Simulation summary

In12P10S3 [R3] (light: lamp, lifetime: 1, gap: HSE06, bands: semilocal) was studied in a photovoltaic cell's simulation (drift-diffusion, with HSE06's gap and AMSET on r²SCAN's bands), where its PCE under the lamp equals 23.5 %, its open-circuit photovoltage under lamp light equals 0.69 V, its short-circuit current per unit incident power under lamp illumination equals 450 mA/W and its FF under lamp light equals 76 %.